When solute Sn in host Ag (T = 110 °C, −1.5 GPa applied) is calculated with VASP (PBE) (remark: positive pressure is hydrostatic tension), the solute relaxation volume Ω_rel is 5.20 Å³, the attempt frequency ν_0 is 1.90 THz, the E_a for solute diffusion is 1.41 eV and the log10 of the impurity diffusion coefficient in cm² s⁻¹ is -20.41.
We ran r2SCAN+rVV10 on the (001) facet of Ba3OPd [Pnma] and found that its surface energy σ is 0.5 J m-2.
When indium-doped SnO with a dopant concentration of 10^20.1 cm⁻³, annealed at 275 °C after growth at 400 °C, an anion share of 1 and a hydrogen partial pressure of 10^−2.5 bar is calculated with VASP (PBEsol with hybrid band edges) (remark: hydrogen from H2 or its compound with the anion, whichever gives it the lower chemical potential; in holes, at the solubility limit), the log₁₀ of the upper limit on doping in cm⁻³ is 18.55.
We ran drift-diffusion with capture rates from HSE06-corrected PBE levels and PBE couplings on Te–Ga in 2 µm of silicon, doped to 1e15 cm⁻³ and found that its dark current density (log10) is -22.2 A/cm².
We ran HSE06 on CuLiSe [P4/nmm] and found that its computed min. direct gap is 2.02 eV.
When the (0001) facet of CsLi2Pt6 [P-62m] is calculated with PBE, the vacuum work function is 1.5 eV.
We ran VASP (r2SCAN) on InP with 1×10¹⁴ cm⁻³ Cd at +0.52% strain (remark: the next with an even envelope) and found that its level spacing ΔE (ground to next level) is 24.4 meV.
When CaHPd [P4/mmm] is calculated with r2SCAN, the average volume per atom is 15 Å^3/atom.
When the (111) facet of L12 GaPt3 [Pm-3m] is calculated with r2SCAN, the surface energy σ is 1.6 J m-2.
When body-centered cubic Ag3O4P is calculated with HSE06, the computed min. direct gap is 1.91 eV.
When As4Hg3In3Se2 [P-4m2] is calculated with PBE, the computed VBM–CBM gap is 0.0 eV.
When I3Mg2 [P-31m] is calculated with r2SCAN+rVV10, the calculated density is 3.86 g/cc, the energy above the convex hull of competing phases is 254 meV/atom and the cohesive energy E_c is 2.44 eV atom⁻¹.
When AuPdZr [Pnma] is calculated with r2SCAN, the computed VBM–CBM gap is 0.0 eV.
When ThGeSe [P4/nmm] is calculated with r2SCAN+rVV10, the calculated density is 8.81 g/cc, the cohesive energy E_c is 5.82 eV atom⁻¹ and the DOS at the Fermi level is 0.179 per eV per atom. Measurements on ThGeSe (P4/nmm) find a density of 8.75 g/cm³ (experimental density).
When AlN2Sc [P63mc] is calculated with HSE06, the computed min. direct gap is 4.64 eV, the calculated density is 3.68 g/cc and the energy above the convex hull of competing phases is 214 meV/atom.
When CsLiSc2O4 [R3m] is calculated with r2SCAN, the net magnetic moment μ is 0.0 μB per atom.
We ran r2SCAN+D4 on F2TeTh [Pmmn] and found that its net magnetic moment μ is 0.0 μB per atom.
We ran r2SCAN on CrFeP2 [Pmn21] and found that its largest atomic magnetic moment is 1.88 Bohr magnetons, its μ_0M_s is 0.75 T, its Fermi-level spin polarization magnitude is 40 % and its energy of the lowest non-ferromagnetic order relative to the ferromagnetic state is 12 meV per magnetic atom.
When NbC on eleven AlN monolayers on GaN at a strain of −2.4%, with In located in channel plane 4 is calculated with PBEsol (remark: planes in order from the GaN), the sheet density is 18.3 10¹²/cm², the avg. barrier height is 2.11 eV, the buckling of the flattest nitride plane is 0.60 Å, the 2DEG depth z_2DEG is 7.94 Å and the subband splitting ΔE is 1.18 eV.
When SmErRh2Ga4 [Amm2] is calculated with r2SCAN, the average volume per atom is 18 Å^3/atom.
We ran the study of doping limits (r2SCAN, against HSE06's band edges) on AsO5Sb [C2/c] and found that its p-type Fermi-level pinning energy above the valence-band maximum is 1.75 eV and its upper limit of the Fermi level under n-type doping, measured down from the CBM is -0.81 eV.
When CsPaO3 [Cmcm] is calculated with r2SCAN+rVV10, the average volume per atom is 20 Å^3/atom.
We ran RPBE on the (110) facet of EuPtSi [P213] and found that its energy of hydrogen adsorption with the revised Perdew–Burke–Ernzerhof (RPBE) functional is -0.43 eV, its adsorption energy of CH3 calculated with the RPBE functional is 0.53 eV and its relative adsorption energy E_ad(H) − E_ad(CH3) at the RPBE level is -0.96 eV.
When the (001) facet of HfNi2Si3 [I4/mmm] is calculated with learned potential, on a structure that it relaxed and DFT didn't, the E_ads(C) (MLIP relaxation and energy) is 2.35 eV, the E_ads(O) (MLIP relaxation and energy) is -0.47 eV and the E_ads(C) − E_ads(O) (MLIP relaxation and energies) is 2.82 eV.